DFT results

With r2SCAN+rVV10, we obtain for a Si atom (in SiH3; bonded to 3 H, and to O and 2 Cu of the surface) of reacted Si2H6 (split into SiH3 (on Cu and O) and SiH3 (on Cu)) on pristine Cu2O(111) (areal coverage of 0.81 per square nanometer) (remark: another termination may be more stable; the surface is metastable, as it has a lower form; includes a rearrangement of the slab; other products may be lower) a distance from Si to its nearest bonded H neighbour of 1.48 Å, a largest bonded Si–H distance of 1.66 Å, a d(Si–O_surf) of 1.63 Å, a d_min(Si_ads–Cu_surf) of 2.41 Å, a largest Si(adsorbate)–Cu(surface) bond distance of 2.75 Å and a height along the surface normal, measured from the adsorbate-free slab's topmost heavy atom of 0.9 Å. With r2SCAN+rVV10, we obtain for a Si atom (in H2ISi; bonded to 2 H and I, and to O of the surface) of reacted SiH2I2 (split into H2ISi (on O) and I (on La)) on La2O3(0001) (hexagonal, hydroxylated, 10.0 OH/nm²) (areal coverage of 0.83 per square nanometer) (remark: one of several forms of this termination; the surface is metastable, as it has a lower form; other products may be lower) a distance from Si to its nearest bonded H neighbour of 1.48 Å, a largest bonded Si–H distance of 1.49 Å, a length of the Si–I bond of 2.51 Å, a d(Si–O_surf) of 1.60 Å and a height along the surface normal, measured from the adsorbate-free slab's topmost heavy atom of 1.5 Å. Calculations on a Si atom (bonded to 3 H and Cl, and to N of the surface) of intact adsorbed SiH3Cl on pristine TiN(100) (areal coverage of 0.86 per square nanometer) with r2SCAN+rVV10 (remark: at best metastable, as a reacted form is lower) yield a distance from Si to its nearest bonded H neighbour of 1.49 Å, a largest bonded Si–H distance of 1.54 Å, a length of the Si–Cl bond of 2.17 Å, a d(Si–N_surf) of 1.97 Å and a height along the surface normal, measured from the adsorbate-free slab's topmost heavy atom of 2.0 Å.